Calculated properties

* Cs2K2O4Os (C2/m), In replacing Os, 1 in 4: DFT-HSE06 (remark: doubtful: it includes the strain energy of another functional's geometry) substitution energy E_sub 1.35 eV